r²SCAN run on InGaZnO4 in the amorphous phase, O atom (bonded to 1 In and 2 Zn; to 2 In and 2 Zn without the defect; 2.67 Å from the defect) at interstitial H (charge -1; as H on metal; nearest metals Zn at 1.8 Å, In at 1.8 Å, In at 2.6 Å, In at 3.2 Å and Ga at 3.3 Å) (remark: such values missed their lab check; a learned potential made the glass; usually not the lowest form at this charge; includes a lasting rearrangement of the glass) finished: C_Q(¹⁷O) = 4.24 MHz, ηQ = 0.44
LAK on r2SCAN geometries run on amorphous In-Ga oxide (In:Ga = 2:1), O atom (bonded to 1 In and 2 Ga; 2.73 Å from the defect) at an O vacancy holding one H (charge +1; as H on metal; the missing O was bonded to 1 In and 2 Ga; nearest metals Ga at 2.1 Å, Ga at 2.5 Å, In at 3.1 Å, Ga at 3.2 Å and Ga at 3.6 Å) (remark: such values missed their lab check; a learned potential made the glass) finished: C_Q(¹⁷O) = 4.26 MHz
LAK on r2SCAN geometries run on amorphous In-Ga-Zn oxide (In:Ga:Zn = 3:1:1), O atom (bonded to 1 In and 3 Zn at 1.91 to 2.28 Å), defect-free, quenched sample 1 (remark: such values missed their lab check; a learned potential made the glass; the sign means little, as η is near 1) finished: C_Q(¹⁷O) = 2.68 MHz